Calculated properties

DFT-PBEsol run on Ca3PdAg2 [P4/mmm], point defect Au_Pd, 1 in every 4 substituted finished: density of states within about 0.4 eV of the Fermi energy = 0.573 states/eV per atom